DFT results

We ran r2SCAN meta-GGA on a sheet of MgPSe3 and found that its ΔH_f is -0.72 eV/atom. When Y₆PSb₅ [C2/m, monoclinic] is calculated with r2SCAN meta-GGA, the ΔH_f is -1.46 eV/atom. We ran AM05 on Y₃IrCu₂Al₃ [P6̄2m, hexagonal] and found that its ΔH_f is -0.56 eV/atom. We ran MS-B86bl on Ta₄WSe₁₀ [Cm, monoclinic] (remark: doubtful: it includes the strain energy of another functional's geometry) and found that its ΔH_f is -0.68 eV/atom. We ran rVV10 on Ta₂MnFe [P4/mmm, tetragonal] (remark: doubtful: it includes the strain energy of another functional's geometry) and found that its ΔH_f is -0.22 eV/atom. We ran HSE06 hybrid DFT on TaIrAl [P6̄2m, hexagonal] (remark: doubtful: it includes the strain energy of another functional's geometry) and found that its ΔH_f is -0.81 eV/atom. We ran GGA-PBEsol on TiPtGe₂ [Pmc2₁, orthorhombic] and found that its ΔH_f is -0.50 eV/atom. When V₅Cu [Cmmm, orthorhombic] is calculated with MACE-MPA-0 (machine-learned potential), the ΔH_f is 0.04 eV/atom. We ran TM on ZrPtPd₄ [F4̄3m, cubic] and found that its ΔH_f is -0.40 eV/atom. We ran GGA-PBEsol on HfCoAl [P6̄2m, hexagonal] and found that its ΔH_f is -0.58 eV/atom. When VNi₈ [I4/mmm, tetragonal] is calculated with GGA-PBEsol, the ΔH_f is -0.14 eV/atom. When Zr₂Mo₂C₃ [R3m, rhombohedral] is calculated with vdW-DF3-opt1 (remark: doubtful: it includes the strain energy of another functional's geometry), the ΔH_f is -0.44 eV/atom.